First-principles data

P substituting for As (site 3 of 3) in Ca2NbNi3As4 [C222] (1 in 12) was studied in HSE06, where its substitution energy equals -0.34 eV. Within PBEsol, Cd substituting for Cu in 2H-YCuO2 [P63/mmc] (1 in 8) is found to have a substitution energy of 1.31 eV. A substitutional Pt impurity at the Au site (PtAu) (next to 3 Au) in Au3CuLa2 [Pmm2] (substitution level 1/12) was studied in r2SCAN, where its substitution energy equals -0.43 eV. Within r2SCAN, a substitutional Ag impurity at the Zn site (AgZn) in Mg5Zn [Pmmm] (substitution level 1/12) is found to have a substitution energy of -0.32 eV. Within PET-OMAD-S (machine-learned potential), a substitutional Al impurity at the Nb site (AlNb) in A15 GeNb3 (substitution level 1/24) is found to have a substitution energy of 0.18 eV. A substitutional Sn impurity at the Al site (SnAl) (next to 8 Al and 4 Zr) in Al5Ti2Zr [I4/mmm] (substitution level 1/25) was studied in PBEsol, where its substitution energy equals 0.51 eV. A substitutional Sr impurity at the Ba site (SrBa) in BaNi3 [P63/mmc] (substitution level 1/8) was studied in PET-OMAD-S (machine-learned potential), where its substitution energy equals -0.11 eV. Within HSE06, a substitutional Zn impurity at the Cd site (ZnCd) in CdCu2SnTe4 [I-42m] (substitution level 1/4) (remark: doubtful: it includes the strain energy of another functional's geometry) is found to have a substitution energy of 0.02 eV. Within r²SCAN+SOC, a substitutional Cd impurity at the Ca site (CdCa) in CaGe2PtZn [I-4m2] (substitution level 1/5) (remark: doubtful: it includes the strain energy of another functional's geometry) is found to have a substitution energy of 2.88 eV. Within HSE06, a substitutional Cl impurity at the B site (ClB) (site 2 of 4) in β-B3Si (substitution level 1/48) is found to have a substitution energy of 6.34 eV. Within mBEEF, a substitutional Pd dopant (PdTi) (11-fold site) in omega-Ti (substitution level 1/36) (remark: doubtful: it includes the strain energy of another functional's geometry) is found to have a substitution energy of -0.71 eV. A substitutional Pt impurity at the Cu site (PtCu) in B2 CuPd [Pm-3m] (substitution level 1/16) was studied in PET-OMat-S (machine-learned potential), where its substitution energy equals 0.46 eV.